DFT results

With r²SCANh, we obtain for Zn2MgSe3 (space group Cc, no. 9) a volume of 24 Å³/atom. Calculations on ZnCdHg2S4 (space group I-42m, no. 121) with PBEsol, with HSE06's band energies yield a weighted electron mobility, the mobility times the density-of-states mass to the power 3/2 of 33 cm²/(V s) and an electron mobility along c, where the crystal is tetragonal, trigonal or hexagonal of 690 cm²/(V s). Calculations on CdSbP (space group P3m1) with optB86b-vdW yield a net magnetic moment of 0.0 μB/atom. Calculations on Bi3Y4Te (space group I4/mmm, no. 139) with r2SCAN meta-GGA yield a least plasma energy over polarisations of 3.25 eV, a ratio of the second-greatest to the greatest of the three principal plasma energies of 1, a share of sunlight that a flat surface absorbs of 61 %, a transmittance of daylight through a film 10 nm thick of 36 %, a plasmonic quality −ε1/ε2 at 633 nm of 0.00 and a reflectance at 633 nm of 37 %.